Calculated properties

Q: What does GGA-PBEsol give for nitrogen at the Σ5 (210)[001] symmetric tilt grain boundary in fcc gold (areal solute density 1/0.76 nm⁻²) (remark: only its sign in r2SCAN was checked against measurements)?
A: The Rice-Wang change in the work of separation per solute atom (negative if embrittling) (solute at its most stable site on either fracture surface) is -0.80 eV.

Task: estimate the HSE06-D3(BJ)//r2SCAN+rVV10 with a ωB97M-V cluster correction result for the reaction O-SiHCl2* + OH → O-SiCl2* + H2O (hydrogen abstraction by a radical; following O-H* + SiHCl3 → O-SiHCl2* + HCl; the grafted Si is bonded to one O of the surface) on SiO2(101) (α-cristobalite, 4.9 single silanols/nm²) (calculated in a cell of 1.63 square nanometers) (remark: not checked against measurements).
Answer: reaction energy (from the separated reactants to the separated products) -1.10 eV, reaction energy (from the separated reactants to the adsorbed products, before desorption) -1.48 eV and desorption energy of the gaseous product 0.38 eV

Task: estimate the TASK result for N substituting for O near the a-Al2O3/a-InGa3Zn2O8 interface (0.7 Å deep in the a-Al2O3 layer measured from interface 1, bonded to 3 Al) (remark: one site in one model; one charge is only metastable; the glass itself may hold the carrier; includes a wider rearrangement of the stack; its depth differs with its charge; the same calculation in HSE06 missed its lab check).
Answer: transition level above valence band of amorphous InGa3Zn2O8 (+3/+2) -0.66 eV

Q: What does r2SCAN meta-GGA give for Zn2SnO4 (P4122) with Zr on 3.12% of the Zn sites (7.7×10²⁰ cm⁻³) (periodic array of neutral dopants, site beside 6 O, at the undoped r2SCAN lattice, site symmetry 2, no spin-orbit coupling) (remark: not checked against measurements; another form is close in energy, and other methods may prefer it)?
A: The Fermi level above the conduction band edge is 1.362 eV.

Q: What does PBEsol (partly with r2SCAN force constants) + T-matrix and Boltzmann transport give for a Pt interstitial defect in 3C-carborundum (q = +2, defect density 1×10²⁰ cm⁻³, without phonon-carrier scattering) (remark: the same calculation in r2SCAN missed its lab check on dopants that give free carriers; the defect's scattering is probably a little low; may not be converged in the phonon mesh; from a small supercell, whose images affect the defect strongly)?
A: The lattice thermal conductivity at 200 K is 139 W/(m K), the lattice thermal conductivity at 400 K is 104 W/(m K) and the lattice thermal conductivity at 600 K is 83.0 W/(m K).

Q: What does LDA on r2SCAN+rVV10 geometries give for an MFM capacitor at V = 0 (film: Pca21 HfO2 (001), both electrodes: Mo (110)) (8 cation planes thick, bcc Mo strained to fit the film, abrupt single-domain model, polarization counted from cubic fluorite, with 1 O removed for each outermost cation at its top interface, polarized away from the top interface) (remark: not checked against measurements)?
A: The shift of the top interface's electron barrier from the stoichiometric interface's is -0.26 eV.

Task: estimate the r2SCAN+rVV10 result for Li+Hf co-substituted AlN in the zinc blende structure (cation site fractions: Li 2.08%, Hf 4.17%) (relaxed lattice parameters and positions (zero stress), one Al45Hf2LiN48 SQS, no configurational averaging).
Answer: effective coordination number of N 4.0 and mean bond length of N 1.899 Å

Q: What does rev-vdW-DF2 give for SiH2I2* dissociation to SiHI2* + H* on the (111) face of Si-terminated CoSi2 carrying 3.4 acetylacetonate per nm² (1.49 nm² cell, acac: acetylacetonate) (remark: the layer has a lower arrangement that the search missed; the surface itself rearranges; counts from the reactant's rearranged layer; the top may be too high, as its layer is in a higher form than the reactant's)?
A: The Si-H distance in the transition state (breaking bond) is 1.62 Å, the magnitude of the transition state's imaginary frequency (rigid slab) is 239 cm-1, the net Bader charge on the adsorbate in the transition state is -0.27 e and the zero-point correction to the forward barrier is -0.08 eV.

Task: estimate the r2SCAN meta-GGA result for a vanadium atom occupying an Al lattice site in cubic aluminum monophosphide.
Answer: unpaired electrons (charge +1) 1, unpaired electrons (charge 0) 2, unpaired electrons (charge -1) 3, local moment on the V atom (charge +1, in its PAW sphere) 1.16 μB, local moment on the V atom (charge 0, in its PAW sphere) 1.88 μB and local moment on the V atom (charge -1, in its PAW sphere) 2.31 μB

Task: estimate the HISS result for Mn on Ti's site in tetragonal SrTiO3 (space group I4/mcm) (net spin 3 μB at charge 0 and 4 μB at charge -1) (remark: the carrier changes its orbital on the way; depends on the cell's size; may include a distortion of the host itself; such barriers missed their lab check, and real ones can be far lower).
Answer: Marcus capture barrier (electron capture at charge 0) 0.02 eV, classical capture barrier from the configuration-coordinate curves (hole capture at charge -1) 0.15 eV and Marcus capture barrier (hole capture at charge -1) 0.09 eV

Q: What does r2SCAN with spin–orbit coupling give for Nb5B6 (space group Cmmm) (with the a axis shorter than b) (remark: not checked against measurements)?
A: The Fermi surface area summed over both spins is 24.1 Å⁻², the mean Fermi velocity is 6.50 ×10⁵ m/s and the density of states at the Fermi level is 0.269 states/(eV atom).

Task: estimate the r2SCAN+rVV10 result for polar orthorhombic (Pca21) HfO2 with Ba on 6.25% of the cation sites and Ta on 12.5% of the cation sites (stress-free, one quasi-random Hf26Ta4Ba2O64 cell, single domain, axis 1 the long one and 3 along the polarization as counted from fluorite) (remark: not checked against measurements).
Answer: piezoelectric constant d33 -1.6 pm/V, piezoelectric constant d31 -4.6 pm/V, piezoelectric constant d32 -3.4 pm/V, piezoelectric constant d15 -4.1 pm/V, piezoelectric constant d24 5.6 pm/V and piezoelectric constant d33,f of a clamped film (along c) -4.07 pm/V